Computed values

Crystal & Space group & Functional & Mean distance from Li to its 4 nearest neighbours [Å] \\
\hline
LiBO2 & P2_1/c, no. 14 & PBEsol & 1.961 \\
Na7LiB4O10 & P1, no. 1 & PBE & 2.149 \\